First-principles data

At the r2SCAN+rVV10 level, one H2 molecule in amorphous SiOₓ with x = 1.75 (modelled as Si40O70) (at one cell's bottleneck, in a ring of 7 Si and 5 O atoms, centred 1.91 Å from the nearest atom of the undisturbed glass, closest contact H to O 2.19 Å) (remark: not checked against measurements; the glass is a bond-switching model) shows an activation energy for permeation, from the gas phase to the top of the easiest path through the glass of 0.54 eV, a bottleneck energy of the easiest diffusion path through the glass, relative to the most stable site of 0.67 eV and a ZPE correction to the permeation barrier of 0.13 eV.
At the r2SCAN+rVV10 level, Cu5 cluster adsorbed on clean TiC(100) (lowest flat-lying form) shows a shortest Cu-Cu distance in the cluster of 2.35 angstrom, a shortest distance to a surface C atom of 1.90 angstrom, a Bader net charge on the supported cluster (positive = electron-deficient) of 0.24 e, a net spin magnetization of the cluster by Hirshfeld partitioning of 0.3 μ_B and an adhesion energy relative to the free cluster frozen in its supported geometry (positive = bound) of 8.65 eV.
According to r2SCAN-D4/SMD//B3LYP-D4, the aqueous cleavage of the Ge-H bond of GeH(GeH3)F-H (a cluster model of germanium) by F⁻ (3 further explicit waters, etchant at 1 mol/L, associative path) (remark: this method missed its lab check; the change with temperature is unreliable; a lower path may exist; ωB97M-V's barriers for Ge and SiGe are far above those from measured etch rates) has a log10(k_Eyring/s⁻¹) per bond at 80 °C with 1 mol/L etchant of -9.4.
At the ωB97M-V//ωB97X-D3(BJ) level, the gas-phase dissociation Hf(CF3)(OMe)3⁻ → Hf(OMe)3⁻ + CF3 (remark: not checked against measurements; the ion is at best metastable; a dipole-bound anion wouldn't show in this basis) shows a 0 K dissociation energy of 3.29 eV.
At the optB88-vdW//rev-vdW-DF2 level, the reaction MoO(OH)Br2* → MoO2Br2* + H* on Si-terminated hexagonal MoSi2(10-11) (remark: the same calculation in rev-vdW-DF2 missed its lab check) shows an Ea from the adsorbed reactant of 0.75 eV.
According to r2SCAN on r2SCAN+rVV10 geometries, a C atom (bonded to 2 H, O and C) of intact adsorbed EtOH on clean amorphous InGaZnO4 (coverage 0.86 per nm²) (remark: one small patch, and a learned potential made the glass) has a ground-state QTAIM charge of C of 0.47 e, a QTAIM charge of C in the presence of the core hole, including the hole's charge of -0.60 e and a change in adsorbate Bader electron population from the ground state to the core-hole state (overestimates electron transfer) of 0.14.
According to rev-vdW-DF2//r2SCAN+rVV10, tricarbonyl(trimethylenemethane)ruthenium adsorbed on a full inhibitor layer of aniline (bound by aniline + OH* → C6H6N* + H2O; 3.8 per nm²) on model Ru native oxide: disordered RuO2 overlayer on Ru(0001), 3.8 OH per nm² (1.57 nm² cell) (remark: not checked against measurements; its electronic state is in doubt; one patch of a glass that a learned potential made) has a molecular adsorption energy (negative if bound) of -0.40 eV.
At the r2SCAN level, a gallium–oxygen divacancy (Vac_Ga–Vac_O) in monoclinic gallium oxide (charge -1, on the Ga site with 4 O at 1.84 to 1.87 Å, the Ga site with 4 O at 1.84 to 1.87 Å, the O site with 3 Ga at 1.84 to 1.94 Å and the Ga site with 4 O at 1.84 to 1.87 Å, atom: Ga with 6 O at 1.88 to 2.19 Å, part of the defect) shows a Ga Bader charge q (ground state) of 1.96 e.